Computed values

At the RPBE at r²SCAN's lattice level, a pair made of Ca incorporated on the Ga sublattice and a Be interstitial defect in hexagonal gallium(III) nitride (charge +1, C1 but nearly Cs symmetry) (remark: further local modes may be missing) shows a shortest Be–N bond length at the defect of 1.600 angstrom.